- Nb$_4$GaC$_2$ (R$\bar{3}$m): r²SCAN CIELAB lightness 80, CIELAB a* -5, b* (CIELAB color) 6, chroma (C*$_{ab}$) 7
- ZrPtGa (P$\bar{6}$2c): r²SCAN CIELAB lightness 80, CIELAB a* -5, b* (CIELAB color) 6, chroma (C*$_{ab}$) 7
- Cu (R$\bar{3}$m): r²SCAN CIELAB lightness 86, CIELAB a* -1, b* (CIELAB color) 5, chroma (C*$_{ab}$) 5
- Sc$_3$GaS$_2$ (Immm): r²SCAN CIELAB lightness 73, CIELAB a* 0.00, b* (CIELAB color) 4, chroma (C*$_{ab}$) 4